crystal	space group	system	functional	remark	result
niobium ditelluride	P6_3/mmc, #194	2D form, 2-layer stack	LDA	-	mean density of states in a window of roughly ±0.2 eV centred on EF 0.831 states/eV per atom
silver aluminum sulfide	P3m1, #156	Ru-on-Ag substitution, site fraction 1/9	HSE06	-	ΔE_sub 1.8 eV
BaW4O12	Im-3m, #229	-	rev-vdW-DF2	-	mean density of states in a window of roughly ±0.4 eV centred on EF 0.165 states/eV per atom
ordered Cd0.25Zn0.75S0.75Te0.25	Cm, #8	-	HSE06	doubtful	directionally averaged hole effective mass (harmonic mean) 0.452 m0